Calculated properties

An O atom (bonded to 3 Ga; 2.68 Å from the defect) (the lower in coupling of 2 such) at an O vacancy holding one H (charge +1; as H on metal; the missing O was bonded to 1 In and 2 Ga; nearest metals Ga at 1.8 Å, Ga at 1.9 Å, In at 2.4 Å, Ga at 3.2 Å and Ga at 3.5 Å) in amorphous mixed oxide of indium, gallium and zinc in the atomic proportions 1:4:1 was studied in LAK on r²SCAN geometries (remark: such values missed their lab check; a learned potential made the glass), where its quadrupole coupling C_Q of ¹⁷O equals 5.65 MHz.
Within HSE06 on r²SCAN geometries, an O atom (bonded to 2 Ga and 1 Zn; 3.17 Å from the defect) at interstitial H (charge -1; as a hydroxyl; nearest metals Zn at 2.2 Å, Ga at 2.6 Å, Ga at 2.7 Å, Ga at 2.8 Å and Ga at 2.9 Å) in amorphous GaZnO_x (Ga/Zn = 5/1) (remark: such values missed their lab check; a learned potential made the glass; metals trap two of the electrons; includes a lasting rearrangement of the glass) is found to have a quadrupole coupling C_Q of ¹⁷O of 6.12 MHz.
An O atom (bonded to 1 In and 2 Ga; 3.13 Å from the defect) at an O vacancy holding two H (charge 0; as two H on metals; the missing O was bonded to 1 In and 2 Ga; nearest metals Ga at 1.6 Å, Ga at 2.1 Å, In at 2.4 Å, Ga at 3.2 Å and Ga at 3.6 Å) in amorphous In-Ga oxide (In:Ga = 1:5) was studied in LAK on r²SCAN geometries (remark: such values missed their lab check; a learned potential made the glass), where its quadrupole coupling C_Q of ¹⁷O equals 4.12 MHz.
Within HSE06 on r²SCAN geometries, an O atom (bonded to 2 Ga and 2 Zn; to 2 Ga and 1 Zn without the defect; 2.77 Å from the defect) at an O vacancy holding one H (charge -1; as H on metal; the missing O was bonded to 2 Ga and 1 Zn; nearest metals Ga at 1.7 Å, Zn at 2.0 Å, Ga at 2.5 Å, Zn at 3.0 Å and Ga at 3.1 Å) in amorphous GaZnO_x (Ga/Zn = 2/1) (remark: such values missed their lab check; a learned potential made the glass; metals trap two of the electrons) is found to have a quadrupole coupling C_Q of ¹⁷O of 3.72 MHz.